First-principles data

[DFT-r2SCAN] SnScMg₂ [P4/mmm], tin-site antimony, 1 out of 8: density of states within about 0.4 eV of the Fermi level = 0.386 states/eV per atom
[DFT-r2SCAN] AuRbTe [P6₃/mmc], rubidium-site potassium, 1 out of 8: lattice constant a = 4.731 Å, lattice constant c = 10.39 Å, mean distance from the doped site to its 12 nearest neighbours = 3.750 Å, change in volume per atom = -0.842 %
[SG4] BaCo2Ga9 [P6/mmm], neutral Ga vacancy (10-fold site), 24-atom cell, from the pure elements (remark: doubtful: it includes the strain energy of another functional's geometry): formation energy = 1.62 eV
[DFT-PBEsol] Ni₃Ru₅(11-20) [P-6m2], 6.6 Å thick film: work function = 4.61 eV
[r2SCAN+SOC] Nb₄LiO₆ [Pmmm], neutral lithium antisite on the niobium site (site 3 of 3), pure-element reservoirs, 33-atom supercell (remark: doubtful: it includes the strain energy of another functional's geometry): formation energy = 1.25 eV
[DFT-PBEsol] Cu₂Sb₃(10-10) [R-3c], 8.1 Å thick film: mean distance to the nearest neighbour = 2.583 Å, distance between the film's outermost nuclei = 6.814 Å, shortest distance between two atoms = 2.552 Å
[DFT (LDA)] Pd₃Ti₃Ge₂Si(10-10) [P-62m], 22.6 Å thick film: work function = 4.01 eV
[DFT-r2SCAN] orthorhombic NiTiSi [Pnma], neutral titanium vacancy, 24-atom simulation cell: density of states within about 0.4 eV of the Fermi level = 0.632 states/eV per atom
[DFT-PBEsol] MgV2O4 [I41/amd], Al substituting for V, 1 in 8: density of states within about 0.4 eV of the Fermi level = 0.568 states/eV per atom, spin polarisation near the Fermi level = 0.99 %, net spin moment of the cell = 1.519 μB, largest spin moment on one atom = 1.464 μB
[DFT (LDA)] Hf₂Mg₃(11-20) [R-3m], 6.3 Å thick film: work function = 3.02 eV
[DFT (LDA)] BiSb₃SeTe₅ [Cm], 2D sheet, 1 ML: electron effective mass = 0.10 m_e
[DFT-PBEsol] TiRh3In2 [Cmmm]: reflectance at 589 nm = 52.37 %, refractive index at 589 nm = 4.279, extinction coefficient at 589 nm = 2.840, refractive index at 193 nm = 1.508, extinction coefficient at 193 nm = 2.158
[DFT-PBEsol] Sr₄SbBr₅ [C2/m]: lowest optical phonon at the zone centre (negative if imaginary) = 27.02 cm⁻¹
[DFT-r2SCAN] LaV6Sn6 [P6/mmm], Sb substituting for Sn (site 1 of 3), 1 in 18: density of states within about 0.4 eV of the Fermi level = 0.598 states/eV per atom
[DFT-r2SCAN] hcp Mg [P63/mmc], Sn substituting for Mg, 1 in 36: density of states within about 0.4 eV of the Fermi level = 0.348 states/eV per atom
[DFT-HSE06] MoVTa₄(110) [P4/mmm], 9.0 Å thick film (remark: doubtful: it includes the strain energy of another functional's geometry): surface energy = 2.67 J/m2
[DFT-r2SCAN] Ga₃N₂As [P6₃mc], gallium-site magnesium (next to 4 N), 1 out of 24: lattice constant a = 3.430 Å, lattice constant c = 17.27 Å, mean distance from the doped site to its 4 nearest neighbours = 2.119 Å, change in volume per atom = -0.233 %
[DFT-PBEsol] IrRu₇Si₈ [Fmmm], neutral iridium antisite on the silicon site (next to 8 Ru), pure-element reservoirs, 32-atom supercell: formation energy = 2.96 eV
[DFT-PBEsol] SrCaAu2Sn2 [P-3m1], Eu substituting for Sr, 1 in 6: substitution energy = -0.04 eV
[DFT-HSE06] Ag₂GeS₂Se(110) [Cmc2₁], 18.0 Å thick film: surface energy = 0.24 J/m2
[DFT-r2SCAN] TaAlTiNaO₆ [R3] (remark: doubtful: it includes the strain energy of another functional's geometry): energy of mixing from NaAl2TaO6 and NaTi2TaO6 in the R-3 structure = 3.790 meV/atom
[DFT-PBEsol] ZrTa5Ru6 [P2/m]: lowest optical phonon at the zone centre (negative if imaginary) = 79.93 cm⁻¹
[r2SCAN+rVV10] PbAt2 [P63mc], sheet, 2 layers: mean distance to the nearest neighbour = 3.313 Å, height between the outermost atoms = 11.24 Å, mean spacing of the layers = 7.288 Å
[DFT-PBEsol] Hf4V4Si3Ge [Amm2] (remark: doubtful: it relaxed to a cell whose proportions differ from the given one's by over 8%): volume = 15.7 Å³/atom
[DFT-r2SCAN] Pd₅V₃ [Cmmm], neutral vanadium vacancy (next to 8 Pd and 4 V), 32-atom supercell, V-rich conditions (remark: doubtful: the cells may be in different spin or electronic states, so their differences needn't come from the stated change): formation energy = 0.45 eV
[DFT-r2SCAN] ZnPdSrGe₂ [I-4m2], neutral helium interstitial defect, pure-element reservoirs, 25-atom supercell: formation energy = 1.68 eV
[rVV10] hexagonal Sb₂Te, antimony-site iron (site 2 of 3), 1 out of 24: density of states within about 0.4 eV of the Fermi level = 0.290 states/eV per atom, spin polarisation near the Fermi level = -15.84 %, net spin moment of the cell = 4.04 μB, largest spin moment on one atom = 3.196 μB
[DFT-r2SCAN] B₄P₂AsSb [P-4m2], neutral boron vacancy (next to 2 As and 2 P), 32-atom simulation cell: calculated gap between filled and empty levels = 0.000 eV
[rVV10] 4Hb-TaS₂ [P6₃/mmc]: density of states within about 0.4 eV of the Fermi level = 0.545 states/eV per atom
[DFT (LDA)] USb [Pm-3m]: density of states within about 0.2 eV of the Fermi level = 3.289 states/eV per atom, mean Fermi velocity = 1.174 10⁵ m/s, spin polarisation near the Fermi level = 77.99 %, largest spin moment on one atom = 2.134 μB [expt.: USb (NaCl type, Fm-3m): ordered moment 2.82 μB (for U, extrapolated to 0 K, neutron diffraction)]
[DFT-r2SCAN] ErSF(100) [P4/nmm], 3.7 Å thick film (remark: not the ground state): largest spin moment on one atom = 2.900 μB
[DFT-r2SCAN] Ga₂LaSr(010) [P2₁/m], 10.8 Å thick film: mean distance to the nearest neighbour = 2.913 Å, distance between the film's outermost nuclei = 8.969 Å, shortest distance between two atoms = 2.611 Å